DFT results

r2SCAN+U run on Ca3Ni4V(SO4)8 (C2/m), (42-3)-oriented surface finished: surface energy σ = 0.65 J m-2
DFT (r2SCAN) run on Ti2Ru3Sn2 (R3m), neutral tin vacancy, Sn-rich conditions finished: defect formation energy = 2.35 eV
DFT (r2SCAN) run on Ga15Sn8TaO32 (P1) finished: bulk elastic modulus = 53 GPa
an independent-particle absorption spectrum (r2SCAN, shifted to HSE06's gap) run on La3Al5O12 (Ia-3d), gap: HSE06, wavelength: 589, thickness: 500 finished: calculated offset of the absorption edge above Eg = 0.71 eV, n at 589 nm = 1.86, birefringence at 589 nm = 0.000
DFT (r2SCAN) run on Nb5Sn (P-3m1) finished: net magnetic moment μ = 0.00 Bohr magnetons per atom
DFT (r2SCAN) run on Zr6RuO (Pmc21) finished: modulus of elasticity in shear = 48 GPa, elastic modulus (E) = 126 GPa
hybrid DFT (HSE06) run on ordered In0.5Ga0.5Se0.5S0.5 (P-3m1) finished: volume per atom = 28.3 A^3/atom
r2SCAN+rVV10 run on rock-salt PbPo finished: theoretical density = 9.51 g/cm3, E_hull (compound itself excluded from the hull) = -144 meV atom⁻¹, E_coh = 3.10 eV atom⁻¹; vs measured: density = 9.6 g/cm³ (halite)
DFT (r2SCAN) run on Mg3SbN (Pm-3m) finished: volume per atom = 16.3 A^3/atom
r2SCAN+U run on spinel ZnFeCrO4 (Imma), (101)-oriented surface finished: surface energy σ = 1.62 J m-2
r2SCAN+U run on HfV2O6 (Pbcn) finished: bulk elastic modulus = 228 GPa
DFT (r2SCAN) run on YNiGa (Pnma) finished: minimum site-exchange energy of two unlike atoms = 0.82 eV
DFT (r2SCAN) run on Pd5Sn2 (Ibam), (110)-oriented surface finished: vacuum work function = 4.65 eV
DFT (r2SCAN) run on Re5Co (Cmmm) finished: largest local moment = 0.62 μ_B, spontaneous magnetization = 0.00 T, unsigned degree of spin polarisation at EF = 0.00 %, ferromagnetic stabilization energy relative to the lowest competing magnetic order = -11 meV per magnetic atom
r2SCAN+rVV10 run on BiPd2Te2 (P63/mmc), (0001)-oriented surface finished: vacuum work function = 5.05 eV
DFT (r2SCAN) run on Dy2Mn3Si5 (P4/mnc) finished: volume per atom = 15.4 A^3/atom